SCAN gives CoCdF5 (space group Immm) (non-spin-polarized) (remark: doubtful: it includes the strain energy of another functional's geometry) a total energy with respect to the ferromagnetically initialised solution of -207.6 meV per Co atom. LDA+SOC gives Pt4Co (space group I4/mmm) (magnetic moments reversed on every other (001) plane) (remark: doubtful: it includes the strain energy of another functional's geometry) a total energy with respect to the ferromagnetically initialised solution of -14.03 meV per Co atom. DFT (r2SCAN) predicts that CoSr2O3Cl (space group P4/nmm) (magnetic moments reversed on every other (100) plane) has a total energy with respect to the ferromagnetically initialised solution of 1.17 meV per Co atom. optB86b-vdW gives Co8WTa3 (space group R3m) (non-spin-polarized) (remark: doubtful: it includes the strain energy of another functional's geometry) a total energy with respect to the ferromagnetically initialised solution of 0.22 meV per Co atom. DFT (r2SCAN) gives SnCo2Hf (space group P42/mmc) (non-spin-polarized) (remark: doubtful: it includes the strain energy of another functional's geometry) a total energy with respect to the ferromagnetically initialised solution of 252.9 meV per Co atom. TM predicts that CoPt7 (space group Fm-3m) (spins alternating (111) planes) (remark: doubtful: it includes the strain energy of another functional's geometry) has a total energy with respect to the ferromagnetically initialised solution of 7.59 meV per Co atom. OFR2 gives CoPd2K2S4 (space group Fmmm) (magnetic moments reversed on every other (100) plane) (remark: doubtful: it includes the strain energy of another functional's geometry) a total energy with respect to the ferromagnetically initialised solution of -1.66 meV per Co atom. DFT (r2SCAN) gives CoSeS (space group Pmn21) (magnetic moments reversed on every other (110) plane) (remark: doubtful: it includes the strain energy of another functional's geometry) a total energy with respect to the ferromagnetically initialised solution of 75.08 meV per Co atom. DFT (r2SCAN) gives SrMgCoGa2 (space group P4/mmm) (no spin) (remark: doubtful: it includes the strain energy of another functional's geometry) a total energy with respect to the ferromagnetically initialised solution of 105.2 meV per Co atom. vdW-DF-cx gives SnCoF6 (space group I4/m) (magnetic moments reversed on every other (101) plane) (remark: doubtful: it includes the strain energy of another functional's geometry) a total energy with respect to the ferromagnetically initialised solution of -492.6 meV per Co atom. DFT (r2SCAN) predicts that Ga5Co6Ge (space group Cmmm) (magnetic moments reversed on every other (001) plane) (remark: doubtful: it includes the strain energy of another functional's geometry) has a total energy with respect to the ferromagnetically initialised solution of -13.27 meV per Co atom. DFT (r2SCAN) gives Ca2CoWO6 (space group P21/c) (no spin) a total energy with respect to the ferromagnetically initialised solution of 1048 meV per Co atom. DFT (r2SCAN) predicts that Al5Co2 (space group R-3m) (non-spin-polarized) (remark: doubtful: it includes the strain energy of another functional's geometry) has a total energy with respect to the ferromagnetically initialised solution of 89.53 meV per Co atom. WC predicts that GaCo5 (space group Cmmm) (non-spin-polarized) (remark: doubtful: it includes the strain energy of another functional's geometry) has a total energy with respect to the ferromagnetically initialised solution of 82.88 meV per Co atom. DFT (LDA) predicts that TaNbCo4 (space group P63mc) (no spin) (remark: doubtful: it includes the strain energy of another functional's geometry) has a total energy with respect to the ferromagnetically initialised solution of -0.17 meV per Co atom. hybrid DFT (HSE06) predicts that PtCoLaSi2 (space group P4/nmm) (non-spin-polarized) (remark: doubtful: it includes the strain energy of another functional's geometry) has a total energy with respect to the ferromagnetically initialised solution of 211.0 meV per Co atom. DFT (LDA) gives AgCo (space group R-3m) (magnetic moments reversed on every other (10-11) plane) (remark: doubtful: it includes the strain energy of another functional's geometry) a total energy with respect to the ferromagnetically initialised solution of 149.4 meV per Co atom. rev-vdW-DF2 gives Zr4CoN5 (space group I4/m) (non-spin-polarized) (remark: doubtful: it includes the strain energy of another functional's geometry) a total energy with respect to the ferromagnetically initialised solution of 563.1 meV per Co atom. TM predicts that Co2W (space group Fd-3m) (magnetic moments reversed on every other (001) plane) (remark: doubtful: it includes the strain energy of another functional's geometry) has a total energy with respect to the ferromagnetically initialised solution of 0.97 meV per Co atom. WC gives TaNb2Co8Al (space group R3m) (spins alternating (11-20) planes) (remark: doubtful: it includes the strain energy of another functional's geometry) a total energy with respect to the ferromagnetically initialised solution of 0.14 meV per Co atom. WC predicts that CoScC (space group P42/mmc) (magnetic moments reversed on every other (100) plane) (remark: doubtful: it includes the strain energy of another functional's geometry) has a total energy with respect to the ferromagnetically initialised solution of 1.63 meV per Co atom. hybrid DFT (HSE06) gives Pd2Co (space group C2/m) (magnetic moments reversed on every other (010) plane) (remark: doubtful: it includes the strain energy of another functional's geometry) a total energy with respect to the ferromagnetically initialised solution of -103.6 meV per Co atom. TPSS gives Al4Co2Sc3 (space group P-6) (magnetic moments reversed on every other (0001) plane) (remark: doubtful: it includes the strain energy of another functional's geometry) a total energy with respect to the ferromagnetically initialised solution of -1.38 meV per Co atom. optPBE-vdW predicts that CoPt2 (space group I41/amd) (spins alternating (110) planes) (remark: doubtful: it includes the strain energy of another functional's geometry) has a total energy with respect to the ferromagnetically initialised solution of 182.2 meV per Co atom.